First-principles data

Calculations on a Si dangling bond (backed by three Si, a centre of the Pb family) near the interface of SiO$_{2}$ on (001) silicon (model 2) (1.2 Å into the Si from interface 2, total charge 0, reaction: Si-H + H′2 → Si-H′ + HH′) with RPBE (remark: one path at one site in one model; the reactants have a lower arrangement; the same calculation in HSE06 missed its lab check) yield an energy of the initial state relative to the neutral passivated site alone and H2 in the gas of 0.76 eV.
Calculations on a near-interface Ga dangling bond backed by three N, Al$_{2}$O$_{3}$ on Al$_{0.25}$Ga$_{0.75}$N(0001) (0.9 Å into the Al0.25Ga0.75N from interface 1, the Ga face, (0001), of Al0.25Ga0.75N against Al2O3, total charge 0, reaction: Ga-H + H′2 → Ga-H′ + HH′) with HSE06 (remark: one path at one site in one model; not checked against measurements) yield an energy of the initial state relative to the neutral passivated site alone and H2 in the gas of 0.94 eV, an energy of the transition state relative to the neutral passivated site alone and H2 in the gas of 2.06 eV and an energy of the final state relative to the neutral passivated site alone and H2 in the gas of 0.59 eV.
Calculations on a near-interface N dangling bond with mixed back bonds (two Si, one Al) for Si$_{3}$N$_{4}$ on polar-oriented Al$_{0.25}$Ga$_{0.75}$N (1.2 Å into the amorphous Si3N4 from interface 1, the metal face, (0001), of Al0.25Ga0.75N against Si3N4, total charge 0, reaction: N-H + H′2 → N-H′ + HH′) with HSE06 (remark: one path at one site in one model; an end point may not be fully relaxed; not checked against measurements) yield an energy of the initial state relative to the neutral passivated site alone and H2 in the gas of 1.26 eV.
Calculations on a Ga DB backed by three N atoms near the interface of Si$_{3}$N$_{4}$ with the polar faces of GaN (0.6 Å into the GaN from interface 1, the Ga face, (0001), of GaN against Si3N4, total charge 0, reaction: Ga-H + H′2 → Ga-H′ + HH′) with r2SCAN+rVV10 (remark: one path at one site in one model; not checked against measurements) yield an energy of the initial state relative to the neutral passivated site alone and H2 in the gas of 0.70 eV, an energy of the transition state relative to the neutral passivated site alone and H2 in the gas of 1.88 eV and an energy of the final state relative to the neutral passivated site alone and H2 in the gas of 0.70 eV.
With r²SCAN, we obtain for an As dangling bond with mixed Al/Ga/In back bonds (one of each) near the As-terminated In$_{0.5}$Ga$_{0.5}$As(001)/Al$_{2}$O$_{3}$ interface (1.0 Å into the In0.5Ga0.5As from interface 2, the lower As-terminated (001) face of In0.5Ga0.5As against Al2O3, total charge 0, reaction: As-H + H′2 → As-H′ + HH′) (remark: one path at one site in one model; an end point may not be fully relaxed; not checked against measurements) an energy of the initial state relative to the neutral passivated site alone and H2 in the gas of 0.28 eV and an energy of the final state relative to the neutral passivated site alone and H2 in the gas of 0.28 eV.
Calculations on a C dangling bond back-bonded to three Si atoms near the interface of SiO$_{2}$ on the polar (0001) and (000-1) faces of 4H-SiC (0.8 Å into the 4H-SiC from interface 2, the C face, (000-1), of 4H-SiC against SiO2, total charge 0, reaction: C-H + H′2 → C-H′ + HH′) with RPBE (remark: one path at one site in one model; the same calculation in HSE06 missed its lab check) yield an energy of the initial state relative to the neutral passivated site alone and H2 in the gas of 0.19 eV, an energy of the transition state relative to the neutral passivated site alone and H2 in the gas of 3.74 eV and an energy of the final state relative to the neutral passivated site alone and H2 in the gas of 0.37 eV.
Calculations on a Ge dangling bond (backed by three O) near the interface of GeO2 on Ge(001) (3.7 Å into the amorphous GeO2 from interface 2, total charge 0, reaction: Ge-H + H′2 → Ge-H′ + HH′) with HISS (remark: one path at one site in one model; not checked against measurements) yield an energy of the initial state relative to the neutral passivated site alone and H2 in the gas of -0.02 eV and an energy of the transition state relative to the neutral passivated site alone and H2 in the gas of 3.39 eV.
Calculations on an N dangling bond (backed by two Si) near the interface of Si$_{4}$O$_{5}$N$_{2}$ on Si(001) (4.6 Å into the amorphous Si4O5N2 from interface 2, total charge 0, reaction: N-H + H′2 → N-H′ + HH′) with HSE06 (remark: one path at one site in one model; the reactants have a lower arrangement; not checked against measurements) yield an energy of the initial state relative to the neutral passivated site alone and H2 in the gas of 0.13 eV.